Calculated properties

## Sn₄Ir₄In₂Ca, (001)-oriented film, approximately 14 Å thick, indexed in the unit cell of the ordered structure
MS-B86bl results
density of states N(E) averaged over approximately EF ± 0.2 eV: 0.446 states/eV per atom

## InAl7N8 [Cm], neutral N interstitial, 32-atom cell
DFT-PBEsol results
remark: doubtful: the cell isn't fully relaxed
net spin magnetization integrated over the cell: 1 Bohr magnetons
maximum local spin moment: 0.349 Bohr magnetons

## V3Al [Pm-3n], In substituting for Al, 1 in 8
SevenNet-l3i5 (machine-learned potential) results
energy of substitution: 0.8 eV

## L10 PtCo [P4/mmm], Ag incorporated on the Co sublattice, substituted fraction x = 1/16
hybrid DFT (HSE06) results
density of states N(E) averaged over approximately EF ± 0.4 eV: 0.391 states/eV per atom
spin polarization near the Fermi level: -45.68 %
net spin magnetization integrated over the cell: 38.21 Bohr magnetons
maximum local spin moment: 2.413 Bohr magnetons